DFT results

Formula	Case	Functional	Remark	Result
OH/H-terminated Ge(100)-(2×1) (one of each per dimer, all OH on the same side of the dimer row)	In atom (in C2H6In; bonded to 2 C, and to 2 O of the surface) of the adsorbed product of the step O-H* + InMe3 → O-InMe2* + CH4, adsorbate coverage of 0.78 per nm²	HSE06 ΔSCF on r2SCAN+rVV10 geometries	not checked against measurements; the product may have lower forms	ΔBE(In 3d5/2) vs. In bonded to 3 C in InMe3(g) -1.30 eV
clean InAs(110) slab	surface In atom (bonded to 3 As, and to F of the adsorbate; 0.4 Å below the adsorbate-free surface's top heavy atom) beside the adsorbed product of the step WF6 → WF5* + F*, adsorbate coverage of 0.64 per nm²	r2SCAN ΔSCF on r2SCAN+rVV10 geometries	its lab check passed, but had no case like this; the product may have lower forms	In 3d5/2 binding energy shift relative to the substrate peak -0.07 eV; initial-state contribution to the substrate-referenced indium 3d5/2 binding-energy shift -0.43 eV; ΔBE_final(In 3d5/2) vs. substrate peak 0.36 eV
(0001) face of wurtzite-structure ZnO after hydroxylation, carrying 5.6 OH bridges per nm²	In atom (in C10H14InO4; bonded to 4 O, and to 2 O of the surface) of the adsorbed product of the step O-H* + In(acac)3 → O-In(acac)2* + Hacac, adsorbate coverage of 0.92 per nm²	PBEsol ΔSCF on r2SCAN+rVV10 geometries	not checked against measurements; the slab has an unscreened polarization field; the product may have lower forms	core-level In 3d5/2 binding-energy shift (relative to In bonded to 6 O in gaseous In(acac)3) -2.06 eV
(101̄0) face of beta-Si₃N₄ bearing 4.5 NH₂ and 4.5 NH species per square nanometre	In atom (bonded to 3 C, and to N of the surface) of intact adsorbed InMe3, adsorbate coverage of 0.76 per nm²	HSE06 ΔSCF on r2SCAN+rVV10 geometries	not checked against measurements	ΔBE(In 3d5/2) vs. In bonded to 3 C in InMe3(g) -2.49 eV
bare, unpassivated amorphous Al₂O₃	In atom (bonded to 2 C, and to O of the surface) of intact adsorbed InMe3, adsorbate coverage of 0.90 per nm²	HSE06 ΔSCF on r2SCAN+rVV10 geometries	not checked against measurements; one small patch, and a learned potential made the glass; partly dissociated, with a bond stretched by over 18%; at best metastable, as a reacted form is lower	ΔBE(In 3d5/2) vs. In bonded to 3 C in InMe3(g) 0.47 eV
bare bixbyite In2O3(111)	surface In atom (bonded to 5 O, and to Cl of the adsorbate; 1.1 Å below the adsorbate-free surface's top heavy atom; one of 3 alike) beside reacted ZrCl4 (split into Cl3Zr (on In and O) and Cl (on In)), coverage 0.56 per nm²	PBEsol ΔSCF on r2SCAN+rVV10 geometries	its lab check passed, but had no case like this; other products may be lower	In 3d5/2 binding energy shift relative to the substrate peak 0.42 eV
bare InP(110)	surface In atom (bonded to 3 P, and to O of the adsorbate; 0.5 Å below the adsorbate-free surface's top heavy atom; one of 2 alike) beside intact adsorbed MoO2Cl2, coverage 0.68 per nm²	HSE06 ΔSCF on r2SCAN+rVV10 geometries	its lab check passed, but had no case like this	In 3d5/2 binding energy shift relative to the substrate peak 0.07 eV